{"formula": "monoclinic ZrWO5", "sg": "P2_1/c", "xc": "DFT-r2SCAN", "ρ_calc [g/cc]": 6.55, "E_compound − E_competing phases [meV/atom]": 16, "cohesive energy Ec [eV atom⁻¹]": 6.89}
{"formula": "Na2Mn3SiO6", "sg": "P-31m", "xc": "r²SCAN+U", "ρ_calc [g/cc]": 4.22, "E_compound − E_competing phases [meV/atom]": 214}
{"formula": "monoclinic Si2Bi2Se", "sg": "Cm", "xc": "r²SCAN+rVV10", "ρ_calc [g/cc]": 6.39, "E_compound − E_competing phases [meV/atom]": 89, "cohesive energy Ec [eV atom⁻¹]": 3.56, "Fermi-level density of states [per eV per atom]": 0.16}
{"formula": "V2MoO4", "sg": "P4122", "xc": "r²SCAN+U", "ρ_calc [g/cc]": 5.38, "E_compound − E_competing phases [meV/atom]": 89}
{"formula": "Cu6Tc5O16", "sg": "C2", "xc": "r²SCAN+U+rVV10", "ρ_calc [g/cc]": 5.00, "E_compound − E_competing phases [meV/atom]": 239}
{"formula": "orthorhombic CaMoFe", "sg": "Pmmn", "xc": "DFT-r2SCAN", "ρ_calc [g/cc]": 4.52, "E_compound − E_competing phases [meV/atom]": 97, "cohesive energy Ec [eV atom⁻¹]": 4.03, "Fermi-level density of states [per eV per atom]": 0.60}
{"formula": "triclinic Cu5Si2S", "sg": "P-1", "xc": "DFT-r2SCAN", "ρ_calc [g/cc]": 5.88, "E_compound − E_competing phases [meV/atom]": 64, "cohesive energy Ec [eV atom⁻¹]": 4.11, "Fermi-level density of states [per eV per atom]": 0.23}
{"formula": "Ti3CuC2 MAX phase", "xc": "DFT-r2SCAN", "ρ_calc [g/cc]": 5.33, "cohesive energy Ec [eV atom⁻¹]": 6.19, "Fermi-level density of states [per eV per atom]": 0.605}